{"compound": "RuLaC", "space_group": "P4/nmm", "system": "treated as non-magnetic", "method": "PBE", "formation energy per atom [eV atom⁻¹]": 0.00}
{"compound": "MgCuTlSe2", "space_group": "I-4m2", "method": "r2SCAN", "formation energy per atom [eV atom⁻¹]": -0.75}
{"compound": "Mn2Na2Cl3F3", "space_group": "R32", "method": "r²SCAN+U", "formation energy per atom [eV atom⁻¹]": -2.37}
{"compound": "Rh6MgSb4", "space_group": "P-6m2", "method": "r2SCAN", "formation energy per atom [eV atom⁻¹]": -0.45}
{"compound": "OsCs2O4Cl2", "space_group": "P-4m2", "method": "r²SCAN+rVV10", "formation energy per atom [eV atom⁻¹]": -1.57}
{"compound": "MoZnN2", "space_group": "R3m", "method": "r2SCAN", "formation energy per atom [eV atom⁻¹]": -0.41}
{"compound": "Ru3MgY2", "space_group": "R-3m", "method": "r2SCAN", "formation energy per atom [eV atom⁻¹]": -0.22}
{"compound": "LaNi2As2", "space_group": "I4/mmm", "method": "PBEsol", "formation energy per atom [eV atom⁻¹]": -0.88}